Formula	System	Theory	Remark	log10 k_f(200 °C) in s⁻¹	log10 k_f(300 °C) in s⁻¹	log10 k_f(400 °C) in s⁻¹	lg(k_rev/s⁻¹) at 300 °C, site-normalised, unit coverages
ligand detachment step from IrO(chd)* to chd* + IrO* at the Ir(211) surface	chd: 1,3-cyclohexadiene	harmonic transition-state theory on optB88-vdW//rev-vdW-DF2	the same calculation in rev-vdW-DF2 missed its lab check on barriers; DFT didn't follow the whole path	11.8	12.0	12.1	1.9